Q: What does r²SCAN ΔSCF on r²SCAN+rVV10 geometries give for a Cl atom (in Cl4Si2; bonded to Si; one of 4 alike) of the adsorbed product of the step O-Si(SiCl3)Cl2* + H → O-Si(SiCl3)Cl* + HCl (earlier: Si2Cl6 binds at O-H and loses Cl as HCl; SiCl3 = trichlorosilyl) on (101) surface of α-cristobalite SiO2 with a single-silanol density of 4.9 nm⁻² (at a coverage of 0.61/nm²) (remark: its lab check passed, but had no case like this; the product may have lower forms)?
A: The chlorine 2p3/2 ionisation energy referred to the adsorbate-free surface's vacuum level after calibration against a single measured line is 205.79 eV.

Q: What does ωB97X-D3(BJ) give for gaseous SnF2(NH2)2⁻ (doublet, anion of: diamidodifluorotin)?
A: The distance from the tin centre to a ligand fluorine atom is 2.068 Å, the distance from the tin centre to a ligand nitrogen atom is 2.056 Å, the θ(F–Sn–F) is 175 deg, the F-Sn-N bond angle is 91 deg and the θ(N–Sn–N) is 111 deg.

Q: What does DFT (LDA) give for Ce-doped t-ZrO2 (P42/nmc, 12.5% Ce on cation sites) (lattice-matched to the polar phase's (111) plane under +2% biaxial strain, own minimum-energy orientation, cation disorder from a single Zr28Ce4O64 SQS) (remark: the same calculation in r2SCAN+rVV10 missed its lab check)?
A: The mean static relative permittivity at constant strain is 56.2, the static permittivity normal to the film at fixed strain, with its fourfold axis at about 55° to the film's normal is 30.5, the lowest principal static κ at fixed strain is 21.9, the intermediate principal value of the clamped static dielectric tensor is 39.9 and the highest principal static relative permittivity at constant strain is 106.7.

Task: estimate the scalar-relativistic r²SCAN result for a single gas-phase pair of neutral He and As atoms (lowest state identified, spin-unrestricted SCF).
Answer: number of excess majority-spin electrons at a distance of 0.3 Å 1, number of excess majority-spin electrons at a distance of 0.35 Å 1, number of excess majority-spin electrons at a distance of 0.4 Å 1, number of excess majority-spin electrons at a distance of 0.45 Å 1, number of excess majority-spin electrons at a distance of 0.5 Å 1 and number of excess majority-spin electrons at a distance of 0.6 Å 1

Task: estimate the DFT (r2SCAN) result for Zr on Hf's site next to interstitial H in monoclinic HfO2 (P21/c) (charge +1, C1 symmetry, local vibrational mode: the 2nd highest of 2, a bend or wag of H across its bond to O).
Answer: harmonic wavenumber ν̃ 952 cm^-1 and harmonic LVM frequency with one ¹⁶O located 0.98 Å from the defect H replaced by ¹⁸O 948 cm^-1

Q: What does hybrid DFT (HSE06) give for a cobalt substitutional on silicon (Co_Si) in 4H-SiC (energetically preferred configuration in each charge state) (remark: the spin is unsure; not checked against measurements)?
A: The lowest principal value of the force dipole tensor at defect charge q = -1, Fermi level at the top of the valence band (positive when it dilates the crystal) is 3.1 eV, the median eigenvalue of Pij for q = -1 and EF = Ev (positive = lattice expansion) is 4.9 eV and the largest principal elastic dipole component, q = -1, Fermi level referenced to and set at the VBM (positive sign for lattice dilation) is 8.5 eV.

Task: estimate the HSE06 on r²SCAN geometries result for In2O3:Cl (Ia-3, [Cl] = 9.5×10²⁰ cm⁻³, 2.08% of O sites) (periodic dopants in charge state q = 0, undoped lattice parameters from r2SCAN, w/o SOC) (remark: not checked against measurements).
Answer: EF − E_CBM of the pure host at equal electron concentration with a homogeneous compensating background charge 1.230 eV

Task: estimate the hybrid DFT (HSE06) result for a titanium substitutional on aluminum (Ti_Al) in monoclinic Al3 N4 Y1 (Cm) (alloy with ordered site occupancy, 2a crystallographic site with 4 adjacent nitrogen atoms, 1.95 Å away on average, μi set to the energy per atom of each pure element) (remark: a hybrid suits this metal reservoir poorly; not checked against measurements).
Answer: formation energy for EF in the middle of the band gap -0.94 eV, lowest-formation-energy charge state at midgap 1 e, formation energy in the +1 charge state with the Fermi level at the valence band maximum -2.81 eV and formation energy in the 0 charge state with the Fermi level at the valence band maximum 0.15 eV